{"compound": "As5P", "space_group": "Aem2", "method": "rev-vdW-DF2", "volume [Å³ per atom]": 22.2}
{"compound": "Au1 In2 La3 Mg3 (10-10)", "space_group": "P-62m", "system": "13.3 Å slab", "method": "r2SCAN", "work function [eV]": 2.91}